First-principles data

## solid V(C11H21Si2)2 (C11H21Si2 has SMILES C[Si](C)(C)c1cc[c-]([Si](C)(C)C)c1), C2/c molecular crystal with 2 formula units in the primitive unit cell
rev-vdW-DF2 results
mean bond length ⟨d(V–C)⟩: 2.257 Å
closest intermolecular C···H contact: 2.65 Å
min. intermol. H-H dist.: 2.22 Å
min. intermol. C-C dist.: 3.73 Å